DFT results

MnNiRhSn (I-4m2) / DFT (r2SCAN) / reflectivity at 450 nm: 40 % / reflectivity at 550 nm: 46 % / reflectivity at 633 nm: 46 % / reflectivity at 650 nm: 47 %
Hf₄GeN₂ (No. 63) / DFT (r2SCAN) / reflectivity at 450 nm: 43 % / reflectivity at 550 nm: 52 % / reflectivity at 633 nm: 52 % / reflectivity at 650 nm: 53 %